With r²SCAN, we obtain for hexagonal AuScSi (space group P6̄m2, No. 187) a surface energy of the most stable facet and termination of 0.85 J/m2 and a work function of the most stable termination of the lowest-energy surface of 4.67 eV.